Calculated properties

crystal; symmetry; case; functional; remark; result; measured
tetragonal MgY2Te4; I4_1/amd, No. 141; silver atom occupying a magnesium lattice site, on 1 of 4 sublattice sites; DFT (PBEsol); -; "lattice parameter a 8.713 Å; c-axis length 12.48 Å; avg. dopant–NN distance (4 neighbors) 2.746 Å; ΔV/V (per-atom volumes) -0.829 %"; -
cubic V2MoCr; Fm-3m, No. 225; (110)-oriented surface, 10.5 Å thick film; DFT (r2SCAN); -; "average distance from each atom to its closest neighbor 2.523 Å; film thickness (nucleus to nucleus) 8.472 Å; smallest interatomic separation 2.489 Å"; -
Mg2Au3Bi; P4/mmm; (110) surface, 9.4 Å film; HSE12s; -; calculated E_g 0.0 eV; -
tetragonal ordered CsSrP0.5As0.5; P4mm, No. 99; neutral cesium vacancy (next to 1 P), cell size N_atoms = 24; vdW-DF2; doubtful: the moment doesn't fit the electron count, so bands are partly filled on this k-mesh; "cell spin magnetic moment 0.796 μB; largest local magnetic moment (spin contribution) 0.046 μB"; -
Sr3Mg2Al4; C2/m; -; optB88-vdW; doubtful: it includes the strain energy of another functional's geometry; enthalpy of formation -0.3 eV per atom; -
tetragonal Cr4Fe5; I4/mmm, No. 139; -; PET-OMat-S (machine-learned potential); -; volume per atom 11 Å³/atom; -
tetragonal ordered In0.75Ga0.25P; I-42m, No. 121; (100)-oriented surface, 5.8 Å thick film; r2SCAN+D3(BJ)-ATM; -; CBM depth below vacuum 4.2 eV; -
trigonal NbMo3N4; P3m1, No. 156; -; LAK; -; density of states N(E) averaged over approximately E_F ± 0.4 eV 0.344 states/eV per atom; -
Gd2S3-type Y2O3; -; -; HSEsol; -; calculated lowest direct bandgap 4.236 eV; Y2O3 (Ia-3): band gap = 5.6 eV (approximate value)
Sn3AsTe2; C2/m; (001) surface, 6.6 Å film; HISS+SOC; -; density of states N(E) averaged over approximately E_F ± 0.2 eV 0.301 states/eV per atom; -
monoclinic Ga6Se5S; Cm, No. 8; sheet, thickness of 2 layers; rVV10; -; average electron effective mass 0.14 m_e; -
tetragonal BaMg2Si2; I4/mmm, No. 139; yttrium atom occupying a barium lattice site, on 1 of 5 sublattice sites; hybrid DFT (HSE06); -; density of states N(E) averaged over approximately E_F ± 0.4 eV 0.276 states/eV per atom; -
cubic Cs2RbGaF6; Fm-3m, No. 225; neutral rubidium vacancy, cell size N_atoms = 40; BLYP; -; "cell spin magnetic moment 0.995 μB; largest local magnetic moment (spin contribution) 0.069 μB"; -
rhombohedral Y2ScAlO6; R-3, No. 148; (11-20)-oriented surface, 8.2 Å thick film; hybrid DFT (HSE06); -; CBM depth below vacuum 1.9 eV; -
tetragonal ordered Hf0.5Zr0.5TaSi; I4mm, No. 107; -; DFT (PBEsol); -; frequency of the lowest Γ-point optical mode (negative values denote imaginary frequencies) 108.9 cm^-1; -
rhombohedral V3Mn2Al2; R-3m, No. 166; neutral manganese-on-aluminum antisite, 28-atom supercell, elemental reference states; DFT (PBEsol); -; formation energy 0.5 eV; -
tetragonal BaZnIn6; P4/mmm, No. 123; -; DFT (PBEsol); -; density of states N(E) averaged over approximately E_F ± 0.4 eV 0.304 states/eV per atom; -
cubic ZrCoNiSn; F-43m, No. 216; iridium atom occupying a cobalt lattice site, on 1 of 8 sublattice sites; vdW-DF-C09; doubtful: it includes the strain energy of another functional's geometry; substitution energy E_sub -0.3 eV; -
trigonal Sc3Ir2Co; P-3m1, No. 164; neutral iridium vacancy (site 1 of 3), 36-atom supercell, elemental reference states; DFT (PBEsol); -; formation energy 2.4 eV; -
cubic AcSCl; F-43m, No. 216; -; DFT (r2SCAN); -; volume per atom 29 Å³/atom; -
HfMn2P2; -; (100) film, ca. 8 Å thick, in the ordered crystal's own setting; DFT (PBEsol); -; magnetic moment per atom 0.3 μB/atom; -
Ga5AlN5As; P3; neutral Ga vacancy (site 3 of 3), 36-atom cell; DFT (r2SCAN); -; "cell spin magnetic moment 3 μB; largest local magnetic moment (spin contribution) 0.539 μB"; -
tetragonal Pt4PdCu4; I4/mmm, No. 139; (110)-oriented surface, 11.3 Å thick film; TM; -; E_vac − E_F 5.1 eV; -
tetragonal Zr2Ti3VC6; P4/mmm, No. 123; tantalum atom occupying a zirconium lattice site, on 1 of 8 sublattice sites; vdW-DF2; doubtful: it includes the strain energy of another functional's geometry; substitution energy E_sub -0.1 eV; -